anatase IrO$_{2}$(110) slab, 8.2 Å film
functional: r2SCAN+D3(BJ)
N(E) within ~0.2 eV of E$_{F}$: 0.572 states/eV per atom

FeLiAs, slab model of the (100) surface, about 8 Å thick
functional: DFT-LDA
N(E) within ~0.2 eV of E$_{F}$: 0.704 states/eV per atom
DOS spin polarization near E$_{F}$: -33.61 %
maximum spin magnetic moment on a single atom: 1.972 μB

cubic ZnMn(110) slab (Pm$\bar{3}$m), 4.2 Å film
functional: DFT (PBE)
N(E) within ~0.2 eV of E$_{F}$: 1.341 states/eV per atom
DOS spin polarization near E$_{F}$: -65.15 %
maximum spin magnetic moment on a single atom: 3.177 μB

orthorhombic Cr$_{2}$TiSi$_{6}$(001) slab (C222), 19.0 Å film
functional: DFT (PBE)
remark: doubtful
N(E) within ~0.2 eV of E$_{F}$: 0.598 states/eV per atom

TaNb3O8 (Cmmm), (010) surface, 3.5 Å film
functional: DFT (PBEsol)
N(E) within ~0.2 eV of E$_{F}$: 0.613 states/eV per atom

tetragonal NiCo$_{2}$Si$_{6}$(100) slab (I4/mmm), 5.7 Å film
functional: DFT (PBE)
N(E) within ~0.2 eV of E$_{F}$: 0.492 states/eV per atom

RuIr (P4/mmm), (110) surface, 11.4 Å film
functional: DFT-LDA
N(E) within ~0.2 eV of E$_{F}$: 1.176 states/eV per atom

trigonal TiSTe (P3m1), 2D form, 1 layer
functional: DFT-LDA
N(E) within ~0.2 eV of E$_{F}$: 0.466 states/eV per atom